NaTl2CrCl6 (P-3m1), (11-20) slab, slab thickness = 10.3 Å by HISS => magnetic moment 0.30 μ_B/atom